DFT (PBEsol) predicts that cubic MgAg2Cu [Fm-3m, no. 225] has an E_form of -0.1 eV per atom.
hybrid DFT (HSE06) predicts that cubic TaIrCo4 [F-43m, no. 216] (remark: doubtful: the run may have ended in a false, metastable or unconverged electronic or spin state) has a near-Fermi-level density of states (DOS, window half-width ≈ 0.4 eV) of 0.500 states/eV per atom and a spin polarization ratio near the Fermi energy of -75.34 %.
DFT (r2SCAN) gives the hexagonal YCuPb (10-10) surface [P63mc, no. 186] (11.8 Å film) a mean nearest-neighbor separation of 2.779 Å, a film thickness t from the outermost nuclear positions of 10.95 Å and a shortest nearest-neighbor distance of 2.693 Å.
r2SCAN+SOC predicts that the (10-10) surface of RuB [P63/mmc] (4.9 Å film) (remark: doubtful: it includes the strain energy of another functional's geometry) has a specific surface energy of 2.3 J m⁻².
AM05 predicts that hexagonal Ta3Zr3GaBi2 [P-62m, no. 189] has a computed energy band gap of 0.0 eV.
HISS+SOC predicts that the tetragonal BaCdBiF (100) surface [P4/nmm, no. 129] (6.9 Å film) has a conduction band minimum below the vacuum level of 2.5 eV.
DFT (PBEsol) predicts that Bi on the Hf site (Bi_Hf) (site 3 of 3) in triclinic Hf5N2 [P-1, no. 2] (1 in 20) has a near-Fermi-level density of states (DOS, window half-width ≈ 0.4 eV) of 0.585 states/eV per atom.
hybrid DFT (HSE06) predicts that the tetragonal V7Cr (100) surface [I4/mmm, no. 139] (6.2 Å film) has an electron work function of 5.0 eV.